DFT results

F-terminated m-HfO2(-111) (18.3 F nm⁻²), C atom (bonded to 3 H and C; one of 6 alike) of intact adsorbed SiH2(NHtBu)2, adsorbate coverage of 0.76 per nm² | PBEsol ΔSCF on r2SCAN+rVV10 geometries (remark: its lab check passed, but had no case like this; the surface is metastable, as it has a lower form; a bond of the surface opens) | C 1s BE (vs. E_vac of the adsorbate-free surface, one-point calibration to experiment) 289.97 eV
α-cristobalite SiO2(101) with 4.9 single silanols per nm², C atom (in C3H9O2Si; bonded to 3 H and O; one of 2 alike) of the adsorbed product of the step O-H* + SiMe(OMe)3 → O-SiMe(OMe)2* + MeOH, coverage 0.61 per nm² | HSE06 ΔSCF on r2SCAN+rVV10 geometries (remark: its lab check passed, but had no case like this; the product may have lower forms) | C 1s BE (vs. E_vac of the adsorbate-free surface, one-point calibration to experiment) 292.45 eV
hydroxylated α-Al2O3(0001) (15.3 bridging OH/nm²), C atom (in a molecule with no bond to the surface; bonded to H, 2 C and Co; one of 5 alike) of intact adsorbed CoCp(CO)2, adsorbate coverage of 0.73 per nm² | PBEsol ΔSCF on r2SCAN+rVV10 geometries (remark: its lab check passed, but had no case like this) | C 1s BE (vs. E_vac of the adsorbate-free surface, one-point calibration to experiment) 290.08 eV
β-Si3N4(0001) with 6.0 F and 6.0 NH per nm², C atom (bonded to 3 H and O; one of 4 alike) of intact adsorbed Hf(OMe)4, coverage 0.67 per nm² | PBEsol ΔSCF on r2SCAN+rVV10 geometries (remark: its lab check passed, but had no case like this; at best metastable, as a reacted form is lower) | C 1s BE (vs. E_vac of the adsorbate-free surface, one-point calibration to experiment) 291.21 eV